Within r2SCAN+D3(BJ), a 2D slab of copper iodide CuI (two layers, parallel, I over I) is found to have an electron affinity of 2.62 eV.

Within HSE06, a sheet of BiSbTe3 (two layers, turned 180°, Te over Te) (remark: doubtful) is found to have an electron affinity of 4.15 eV.

A 2D slab of molybdenum sulfide MoS2 (two layers, parallel, S over a hollow) was studied in LDA (remark: doubtful), where its electron affinity equals 4.37 eV.

A sheet of InTe (two layers, turned 180°, Te over Te) was studied in HSE06, where its electron affinity equals 3.72 eV.